First-principles data

[r2SCAN meta-GGA] La2Ta3Ge4 [P21/c]: Ge 4s orbital occupancy per atom = 1.3, band center ε_4s − EF of occupied Ge states = -8.91 eV, Ge 4p orbital occupancy per atom = 2.9, band center ε_4p − EF of occupied Ge states = -2.98 eV
[r2SCAN meta-GGA] YbYGe2O7 [C2]: Ge 4s orbital occupancy per atom = 0.5, Ge 4s-band center vs. VBM (occupied states) = -7.16 eV, Ge 4p orbital occupancy per atom = 1.0, Ge 4p-band center vs. VBM (occupied states) = -4.13 eV, O 2p orbital occupancy per atom = 5.0, O 2p-band center vs. VBM (occupied states) = -2.36 eV
[r2SCAN+U] Ag3PuI2F6 [C2/m]: I 5p orbital occupancy per atom = 5.3, I 5p-band center vs. VBM (occupied states) = -2.03 eV, F 2p orbital occupancy per atom = 5.4, F 2p-band center vs. VBM (occupied states) = -4.64 eV
[r2SCAN+rVV10] C18H14BrN [P1]: C 2p orbital occupancy per atom = 2.8, C 2p-band center vs. VBM (occupied states) = -4.83 eV, H 1s orbital occupancy per atom = 0.7, H 1s-band center vs. VBM (occupied states) = -5.92 eV, N 2p orbital occupancy per atom = 3.5, N 2p-band center vs. VBM (occupied states) = -3.56 eV
[r2SCAN meta-GGA] La12ZnSn3 [P4/mmm]: La 5d orbital occupancy per atom = 2.3, band center ε_5d − EF of occupied La states = -1.15 eV, La 4f orbital occupancy per atom = 0.1, band center ε_4f − EF of occupied La states = -0.85 eV, Zn 3d orbital occupancy per atom = 10, band center ε_3d − EF of occupied Zn states = -6.70 eV
[r2SCAN meta-GGA] NiCuAuZn [Pmmm]: Zn 3d orbital occupancy per atom = 10, band center ε_3d − EF of occupied Zn states = -7.55 eV
[r2SCAN meta-GGA] Co21Sn2B6 [Fm-3m]: Co 3d orbital occupancy per atom = 7.8, band center ε_3d − EF of occupied Co states = -2.48 eV, Sn 5s orbital occupancy per atom = 1.4, band center ε_5s − EF of occupied Sn states = -8.84 eV, Sn 5p orbital occupancy per atom = 3.0, band center ε_5p − EF of occupied Sn states = -4.52 eV
[r2SCAN+rVV10] Sr2InSbS5 [Cmc21]: In 5s orbital occupancy per atom = 1.0, In 5s-band center vs. VBM (occupied states) = -6.96 eV, In 5p orbital occupancy per atom = 1.6, Sb 5s orbital occupancy per atom = 1.9, Sb 5s-band center vs. VBM (occupied states) = -8.00 eV, Sb 5p orbital occupancy per atom = 2.3
[r2SCAN+U+rVV10] V3SI7 [Cm]: V 3d orbital occupancy per atom = 3.6, V 3d-band center vs. VBM (occupied states) = -1.84 eV, S 3p orbital occupancy per atom = 4.7, S 3p-band center vs. VBM (occupied states) = -2.68 eV, I 5p orbital occupancy per atom = 5.3, I 5p-band center vs. VBM (occupied states) = -2.26 eV
[r2SCAN meta-GGA] Pb2In2Si2O9 [Pna21]: Pb 6s orbital occupancy per atom = 1.8, Pb 6s-band center vs. VBM (occupied states) = -5.26 eV, Pb 6p orbital occupancy per atom = 0.9, Pb 6p-band center vs. VBM (occupied states) = -2.41 eV, In 5s orbital occupancy per atom = 0.5, In 5s-band center vs. VBM (occupied states) = -5.01 eV
[r2SCAN+U+rVV10] MnHCO3 [P21/c]: Mn 3d orbital occupancy per atom = 5.2, Mn 3d-band center vs. VBM (occupied states) = -2.42 eV, H 1s orbital occupancy per atom = 0.3, H 1s-band center vs. VBM (occupied states) = -6.98 eV, C 2p orbital occupancy per atom = 1.5, C 2p-band center vs. VBM (occupied states) = -7.03 eV
[r2SCAN+rVV10] AgCuScSe3 [Cmcm]: Ag 4d orbital occupancy per atom = 9.8, band center ε_4d − EF of occupied Ag states = -3.44 eV, Cu 3d orbital occupancy per atom = 9.6, band center ε_3d − EF of occupied Cu states = -2.58 eV, Sc 3d orbital occupancy per atom = 1.8, Se 4p orbital occupancy per atom = 4.7
[r2SCAN meta-GGA] ScZrFeCo [F-43m]: Co 3d orbital occupancy per atom = 7.8, band center ε_3d − EF of occupied Co states = -2.04 eV
[r2SCAN meta-GGA] MnVS3 [P21/m]: Mn 3d orbital occupancy per atom = 5.3, band center ε_3d − EF of occupied Mn states = -3.46 eV, V 3d orbital occupancy per atom = 3.7, band center ε_3d − EF of occupied V states = -2.20 eV, S 3p orbital occupancy per atom = 4.7, band center ε_3p − EF of occupied S states = -3.60 eV
[r2SCAN meta-GGA] BiMgRuO6 [P-31c]: O 2p orbital occupancy per atom = 4.9, O 2p-band center vs. VBM (occupied states) = -3.05 eV
[r2SCAN+rVV10] Ba2Zn2Sb2O [P63/mmc]: Sb 5p orbital occupancy per atom = 4.7, Sb 5p-band center vs. VBM (occupied states) = -1.92 eV, O 2p orbital occupancy per atom = 5.3, O 2p-band center vs. VBM (occupied states) = -3.18 eV